Calculated properties

compound; symmetry; theory; remark; net magnetization [μB/atom]
Mg3AsN; Cmcm, no. 63; r2SCAN meta-GGA; -; 0.0
Na3MnO4; Pmn21; r2SCAN meta-GGA; the magnetic order is undecided; 0.2
BaSrCaH4Cl2; P4/nmm, no. 129; r2SCAN meta-GGA; -; 0.0
silver sulfide AgS2; P-1, no. 2; r2SCAN+rVV10; -; 0.0
barium indium arsenide Ba3In2As4; Pnnm, no. 58; HSEsol; -; 0.0
Ba8Sr7Ca8GdTaMo7O48; P1, no. 1; r2SCAN meta-GGA; the magnetic order is undecided; 0.1
thallium bismuth iodide Tl3BiI6; P2_1/c, no. 14; r2SCAN+rVV10; -; 0.0
Co-Ru-Au-Al compound CoRuAu4Al3; Cmcm, no. 63; r2SCAN meta-GGA; -; 0.0